First-principles data

Crystal	Symmetry	Case	Method	Remark	Result	experiment
tetragonal ordered Cd0.8Hg0.2Se	No. 119	-	Stillinger-Weber (force field)	-	lowest zone-centre optic mode frequency (negative when imaginary) 46.71 1/cm	-
cubic Mo3Ni	No. 223	-	DFT (r2SCAN)	-	V/N 14.4 A^3/atom	-
tetragonal SrAlGa5	No. 99	-	r²SCAN-L	doubtful: it includes the strain energy of another functional's geometry	formation energy per atom -0.26 eV per atom	-
tetragonal Ba2Cu4SnSb3	No. 115	neutral boron interstitial (B_i), 30-atom supercell, referenced to the pure elements	PET-OMAD-S (machine-learned potential)	-	formation energy E_f 1.90 eV	-
orthorhombic Zr2BN(001) surface	No. 63	thickness t = 6.4 Å	BEEF-vdW	-	computed Eg 0.00 eV	-
TiVO4	I41md	(110) surface, 11.4 Å film	DFT (r2SCAN)	-	specific surface energy 0.72 J m⁻²	-
tetragonal Cr8N(100) surface	No. 136	thickness t = 16.5 Å	DFT-PBEsol	-	WF 4.96 eV	-
orthorhombic BeZnS2	No. 26	-	r²SCAN+D3(BJ)	-	directionally averaged hole effective mass (harmonic mean) 0.607 mₑ	-
hexagonal CsMgI3(10-10) surface	No. 194	thickness t = 14.1 Å	r²SCAN+D4	-	ionization potential 5.56 eV	-
trigonal Mn2RuC6N6	No. 162	neutral vacancy on the manganese sublattice (VMn), 30-atom host supercell	hybrid DFT (HSE06)	doubtful	computed widest DOS gap near the Fermi level EF 2.346 eV	-
monoclinic ordered Hg0.4Zn0.5Cd0.1S0.6Te0.4	No. 8	-	SevenNet-0 (machine-learned potential)	-	V/N 27.0 A^3/atom	-
tetragonal La2Ni3AuAs4	No. 115	neutral nickel on the gold site (NiAu), 40-atom host supercell	DFT (r2SCAN)	-	near-Fermi-level density of states (DOS, window half-width ≈ 0.4 eV) 0.448 states/eV per atom	-
In5Al3As4Sb4	R3m	Te substituting for Sb (site 4 of 4), 1 in 12	AM05	doubtful: it includes the strain energy of another functional's geometry	substitutional energy 0.20 eV	-
monoclinic Sc3InGa4O12	No. 12	-	DFT (r2SCAN)	-	CBM effective mass 0.35 mₑ	-
zinc-blende AlAs(110) surface	No. 216	thickness t = 4.0 Å	DFT-PBEsol	-	E_vac − E_CBM 3.81 eV	AlAs (F-43m): electron affinity 3.5 eV (300 K)
γ′-TiCo3	-	niobium substituting for titanium (NbTi), 1 of 8 replaced	PET-OMat-S (machine-learned potential)	-	substitutional energy 0.49 eV	-
monoclinic NbWGe2Si2(100) surface	No. 12	thickness t = 16.3 Å	DFT (r2SCAN)	-	mean nearest-neighbour (NN) spacing 2.612 Å; slab thickness d between the centres of the outermost atoms 14.93 Å; minimum distance between any two atoms 2.486 Å	-
tetragonal VW2	No. 139	tin substituting for vanadium (Sn_V), 1 of 9 replaced	DFT (LDA)	-	near-Fermi-level density of states (DOS, window half-width ≈ 0.4 eV) 0.593 states/eV per atom	-
hexagonal Ti3Ir2NiAl3	No. 189	-	TM	-	near-Fermi-level density of states (DOS, window half-width ≈ 0.4 eV) 0.446 states/eV per atom	-
monoclinic Ag3AuSn	No. 8	-	DFT (r2SCAN)	-	compression modulus 83 GPa	-
InTeS	Cmcm	Bi substituting for Te, 1 in 12	DFT-PBEsol	-	near-Fermi-level density of states (DOS, window half-width ≈ 0.4 eV) 0.213 states/eV per atom	-
SrMg2O3	Immm	(010) surface, 8.3 Å film	hybrid DFT (HSE06)	-	ionization potential 5.37 eV	-
Y8GaSe4S3	R-3m	-	WC	-	near-Fermi-level density of states (DOS, window half-width ≈ 0.4 eV) 0.371 states/eV per atom	-
K2CuNiF6	I4/mmm	Pb substituting for Cu, 1 in 4	TM	doubtful: the moment doesn't fit the electron count, so bands are partly filled on this k-mesh	total spin moment ms of the cell 10.12 μ_B; largest atomic spin magnetic moment 1.717 μ_B	-
monoclinic Li2BiSbTe4	No. 10	neutral antimony on the tellurium site (SbTe) (next to 2 Bi, 3 Li and 1 Sb), 32-atom host supercell	hybrid DFT (HSE06)	-	computed widest DOS gap near the Fermi level EF 1.185 eV; computed HOMO-LUMO gap 0.000 eV	-
LaZnSi	P63/mmc	(11-20) surface, 8.3 Å film	HSE12s	-	WF 3.37 eV	-
tetragonal ErTiSi(100) surface	No. 129	thickness t = 4.0 Å	DFT (r2SCAN)	-	net magnetic moment μ 1.44 Bohr magnetons per atom	-
orthorhombic Sc2ZrNiCu2Al3	No. 38	-	DFT (LDA)	doubtful: it includes the strain energy of another functional's geometry	formation energy per atom -0.54 eV per atom	-
InAlSe3	-	two-dimensional structure	hybrid DFT (HSE06)	doubtful	E_vac − E_CBM 4.96 eV	-
orthorhombic Mg6Ga5Al	No. 71	neutral vacancy on the gallium sublattice (VGa) (site 1 of 3), 36-atom host supercell	DFT (r2SCAN)	-	near-Fermi-level density of states (DOS, window half-width ≈ 0.4 eV) 0.333 states/eV per atom	-
MgHf2Ni9	P4/mmm	W substituting for Hf, 1 in 8	DFT (LDA)	-	near-Fermi-level density of states (DOS, window half-width ≈ 0.4 eV) 0.853 states/eV per atom; electron spin polarization in an energy window around EF -2.42 %; total spin moment ms of the cell 0.491 μ_B; largest atomic spin magnetic moment 0.048 μ_B	-
CaCdPH	P63mc	(11-20) surface, 10.5 Å film	r²SCAN+D3(BJ)-ATM	doubtful: it includes the strain energy of another functional's geometry	specific surface energy 0.88 J m⁻²	-